Computed values

Within HISS, C on O's site near the interface of amorphous Al2O3 on β-Ga2O3(-201) (3.4 Å into the β-Ga2O3 from interface 1) (remark: one site in one model; a metastable level in HSE06; includes a wider rearrangement of the stack; an unsure charge correction; the same calculation in HSE06 missed its lab check) is found to have a defect transition energy (+3/+2) measured upward from the top of the β-Ga2O3 valence band of 3.35 eV.

an O vacancy near the interface of amorphous SiO2 on β-Ga2O3(-201) (1.7 Å into the β-Ga2O3 from interface 1, at a site bonded to 3 Ga) was studied in DFT-HSE06 (remark: one site in one model; a nearby site is lower; a lower state of another sort isn't counted; not converged with the cell's size; this method missed its lab check), where its defect transition energy (+2/0) measured upward from the top of the β-Ga2O3 valence band equals 3.00 eV, its transition level below conduction band of β-Ga2O3 (+2/0) equals 1.20 eV, its ε(+2/0) − E_VBM, a-SiO2 equals 3.85 eV and its EC − Et (+2/0, a-SiO2) equals 3.63 eV.